Calculated properties

* Hf0.5Zr0.5O2/SiO2/(001) Si heterostructure, O atom (bonded to 2 Si at 1.65 to 1.66 Å with an angle of 139°; 2.6 Å from the defect's centre; 2.9 Å into the amorphous SiO2 from the Si/SiO2 interface at the channel's upper face) at an O vacancy (charge 0; 2.2 Å into the amorphous SiO2 from the Si/SiO2 interface at the channel's upper face) in a stack: PBEsol ΔSCF on HSE06 geometries (remark: atoms' shifts narrowly missed their lab check; one small model of the interface) O 1s core-level shift (CLS) referenced to the mean binding energy within the a-SiO2 on the channel's upper side in the absence of the defect -0.38 eV, initial-state part of the O 1s shift (relative to the mean line inside the amorphous SiO2 on the channel's upper face without the defect) -0.11 eV, final-state (screening) part of the O 1s shift (relative to the mean line inside the amorphous SiO2 on the channel's upper face without the defect) -0.27 eV
* bare (110) surface of rutile TiO2, reaction Ti* + TaCl5(g) → [1 Ta in Ti's place, with 1 Cl adsorbed]* + TiCl4(g) at a top Ti atom (originally bonded to 5 O), 1.15 nm² cell: rev-vdW-DF2//r2SCAN+rVV10 (remark: not checked against measurements; sensitive to the slab's thickness) energy of reaction for the conversion -0.92 eV
* gas-phase dissociative ionization e⁻ + Ir(acac)(C2H4) → Ir(C2H4) + acac⁺ (rearranged) + 2 e⁻, acac: acetylacetonato: r2SCAN-D4//ωB97X-D3(BJ) (remark: not checked against measurements) thermochemical threshold at 0 K 12.24 eV
* zincblende GaAs (space group F-43m, #216), gallium-site carbon, neutral, 1 unpaired electron: DFT (r2SCAN) dNN(C–As) 2.14 angstrom, spring constant for stretching between carbon and the closest arsenic atom 3.4 eV/Å², C–As distance (2nd to 4th nearest As atoms) 2.17 angstrom, C–As stretching force constant for the 2nd to 4th nearest As atoms 2.1 eV/Å²
* MgHg (space group Pm-3m, #221), r2SCAN structure: HSE06 + Boltzmann transport with a constant mean free path (remark: the same calculation in r2SCAN missed its lab check; the mean Hall coefficient's sign depends on the scattering that is assumed) 295 K ordinary Hall coeff. (low field, − for electrons, + for holes) -0.217 ×10⁻¹⁰ m³/C
* low-density a-InGaZnO4 (ρ = 5.24 g/cm³), O atom (bonded to 2 Ga and 1 Zn; 3.63 Å from the defect) at an O vacancy (charge +2; the missing O was bonded to 1 In and 2 Zn; nearest metals Zn at 2.2 Å, In at 2.4 Å, Zn at 3.0 Å, Ga at 3.1 Å and Ga at 3.2 Å): DFT (r2SCAN) (remark: such values missed their lab check; a learned potential made the glass) NQCC C_Q for ¹⁷O 5.49 MHz, electric-field-gradient (EFG) asymmetry η 0.27
* CO on Te's site in free-standing monolayer 2H-MoTe2: rev-vdW-DF2 (remark: such values missed their lab check) ε(0/+1) − Ev -0.17 eV, Ec − ε(0/+1) 1.28 eV, (+1/0) transition level referenced to vacuum -5.25 eV, ε(-1/0) − Ev 0.92 eV, Ec − ε(-1/0) 0.19 eV, (0/-1) transition level referenced to vacuum -4.16 eV
* H3PO4 + Si(OH)3(OHfF3) reaction yielding P(O)(OH)2(OHfF3) + Si(OH)4 in water, undissociated molecules at 1 mol/L in pure water, no explicit solvent: ωB97M-V/SMD//B3LYP-D4 (remark: checked against only a few measurements) ΔrG(25 °C) -3.8 kJ/mol, reaction electronic energy -2.8 kJ/mol